Simulation summary

- Co8WNb2Ta (space group P3m1), neutral v_Co center (site 2 of 4), 36-atom supercell: HSE near-Fermi-level density of states (DOS, window half-width ≈ 0.4 eV) 0.485 states/eV per atom, spin polarization P close to the Fermi level -0.81 %, net spin magnetization integrated over the cell 49.62 μ_B, largest atomic spin magnetic moment 2.123 μ_B
- Al5IrTi (space group P4/mmm), Ag_Ir center, 1 out of 4: GGA-PBEsol near-Fermi-level density of states (DOS, window half-width ≈ 0.4 eV) 0.478 states/eV per atom